Calculated properties

- Mg₃Cu₃As₄ (space group #215), under biaxial strain of +3% in the (001) plane, other dimensions fixed: PET-OMat-S (machine-learned potential) strain energy per atom 14.61 meV per atom, mean biaxial stress (tension positive) 3.608 GPa
- NaLaS₂ (space group #166): HSE06@PBE calculated E_g 3.51 eV
- Au2Pb (space group Fd-3m): PET-OMAD-S (machine-learned potential) (remark: without LO-TO splitting) top zone-centre optical mode 177 cm-1
- ordered Sn₀.₅Ge₀.₅ (space group #225): r2SCAN+rVV10 (remark: without LO-TO splitting) top zone-centre optical mode 135 cm-1